Task: estimate the r2SCAN+rVV10 result for individual Sc atom on a free-standing 1H-MoTe2 monolayer in which O occupies one Te site of the upper Te plane (at its most stable site) (remark: at its deepest site the atom has taken the place of one Mo, which it pushed off).
Answer: minimum Sc–Te separation 2.76 Å